At the HSE06 on r2SCAN+rVV10 geometries level, polar orthorhombic (Pca21) HfO₂ with Sc on 12.5% of the cation sites and Mo on 6.25% of the cation sites (stress-free, one quasi-random Hf26Sc4Mo2O64 cell, lowest unconstrained path found for polarization reversal in 32 formula units) (remark: not checked against measurements; the saddle is unconfirmed) shows a polarization switching barrier of 26.1 meV per formula unit.

According to DFT-PBEsol, wurtzite Al0.67Sc0.33N with Mg on 4.17% of the cation sites and Hf on 4.17% of the cation sites (stress-free, one quasi-random Al28Sc16Hf2Mg2N48 cell, uniform polarization reversal through the layered hexagonal structure) (remark: not checked against measurements; probably an upper bound) has a polarization switching barrier of 28.9 meV per formula unit.

According to HSE06 on r2SCAN+rVV10 geometries, polar orthorhombic (Pca21) Hf₀.₅Zr₀.₅O₂ with Ge on 3.12% of the cation sites and Ti on 3.12% of the cation sites (stress-free, one quasi-random Hf15Zr15GeTiO64 cell, lowest unconstrained path found for polarization reversal in 32 formula units) (remark: not checked against measurements; may be too low; the saddle is unconfirmed) has a polarization switching barrier of 21.5 meV per formula unit.

At the HSE06 on r2SCAN+rVV10 geometries level, polar orthorhombic (Pca21) Hf0.5Zr0.5O2 ((011) film at -1% biaxial strain, one quasi-random Hf16Zr16O64 cell, uniform polarization reversal with oxygen crossing the cation planes, through Pbcm) (remark: not checked against measurements) shows a polarization switching barrier of 180.2 meV per formula unit.

According to DFT-PBEsol, the polar Pca2₁ phase of Hf₀.₅Zr₀.₅O₂ with 12.5 cat.% Eu and compensating vacancies on 3.12% of O sites (stress-free, one quasi-random Hf14Zr14Eu4O62 cell, lowest unconstrained path found for polarization reversal in 32 formula units) (remark: not checked against measurements) has a polarization switching barrier of 63.2 meV per formula unit.

According to DFT-r2SCAN, zinc- and hafnium-codoped wurtzite GaN, with 16.7% and 16.7% of cation sites occupied, respectively ((0001) film at +2% biaxial strain, one quasi-random Ga32Zn8Hf8N48 cell, lowest unconstrained path found for polarization reversal in 48 formula units) (remark: not checked against measurements) has a polarization switching barrier of 75.8 meV per formula unit.

According to r2SCAN+rVV10, polar orthorhombic (Pca21) ZrO2 ((101) film at +3% biaxial strain, uniform polarization reversal with oxygen crossing the cation planes, through Pbcm) (remark: not checked against measurements) has a polarization switching barrier of 177.5 meV per formula unit, a spontaneous polarization Ps (half the switched charge along c) of 74.5 μC/cm2 and a spontaneous polarization Ps perpendicular to the film plane of 52.2 μC/cm2.

At the r2SCAN+rVV10 level, the polar Pca2₁ phase of HfO₂ with 6.25 cat.% Sc and compensating vacancies on 1.56% of O sites ((111) film at -2% biaxial strain, one quasi-random Hf30Sc2O63 cell, uniform polarization reversal with the polar and spacer layers swapping roles) (remark: not checked against measurements) shows a polarization switching barrier of 66.0 meV per formula unit, a reaction energy of polarization switching, E_final − E_initial, without dopant rearrangement of 15.4 meV per formula unit, a spontaneous polarization Ps (half the switched charge along c) of 54.9 μC/cm2 and a spontaneous polarization Ps perpendicular to the film plane of 32.7 μC/cm2.

At the HSE06 on r2SCAN+rVV10 geometries level, polar orthorhombic (Pca21) ZrO₂ with Y on 3.12% of the cation sites and H on 1.56% of the anion sites (stress-free, one quasi-random Zr31YO63H cell, uniform polarization reversal with oxygen crossing the cation planes, through Pbcm) (remark: not checked against measurements) shows a polarization switching barrier of 160.9 meV per formula unit.

At the HSE06 on r2SCAN+rVV10 geometries level, polar orthorhombic (Pca21) Hf₀.₅Zr₀.₅O₂ with Y on 6.25% of the cation sites and Ta on 6.25% of the cation sites ((001) film at 0% biaxial strain, one quasi-random Hf14Zr14Y2Ta2O64 cell, uniform polarization reversal through the tetragonal structure) (remark: not checked against measurements) shows a polarization switching barrier of 53.2 meV per formula unit.

According to DFT (LDA), magnesium- and tin-codoped wurtzite AlN, with 8.33% and 8.33% of cation sites occupied, respectively (stress-free, one quasi-random Al40Mg4Sn4N48 cell, uniform polarization reversal through the layered hexagonal structure) (remark: not checked against measurements) has a polarization switching barrier of 187.4 meV per formula unit, a reaction energy of polarization switching, E_final − E_initial, without dopant rearrangement of 1.6 meV per formula unit and a spontaneous polarization Ps (half the switched charge along c) of 131.0 μC/cm2.

At the r2SCAN+rVV10 level, the polar Pca2₁ phase of ZrO₂ with 6.25 cat.% Ga and compensating vacancies on 1.56% of O sites ((111) film at +2% biaxial strain, one quasi-random Zr30Ga2O63 cell, uniform polarization reversal with oxygen crossing the cation planes, through Pbcm) (remark: not checked against measurements) shows a polarization switching barrier of 155.1 meV per formula unit, a reaction energy of polarization switching, E_final − E_initial, without dopant rearrangement of 14.0 meV per formula unit, a spontaneous polarization Ps (half the switched charge along c) of 79.1 μC/cm2 and a spontaneous polarization Ps perpendicular to the film plane of 45.0 μC/cm2.

According to DFT (LDA), the polar Pca2₁ phase of ZrO₂ with 6.25 cat.% In and compensating vacancies on 1.56% of O sites ((111) film at -2% biaxial strain, one quasi-random Zr30In2O63 cell, uniform polarization reversal through the tetragonal structure) (remark: not checked against measurements) has a polarization switching barrier of 21.8 meV per formula unit, a reaction energy of polarization switching, E_final − E_initial, without dopant rearrangement of 6.4 meV per formula unit and a spontaneous polarization Ps (half the switched charge along c) of 54.0 μC/cm2.